First-principles data

Sr8Mn4SnGe7O4S24 [Cm]
functional: DFT-r2SCAN
volume: 23.8 Å³/atom